Calculated properties

F⁻ formation from gas-phase ZrF4(AsH3)⁻ by neutral loss of ZrF3(AsH3) by ωB97M-V//ωB97X-D3(BJ) (remark: not checked against measurements) → 0 K dissociation energy 3.74 eV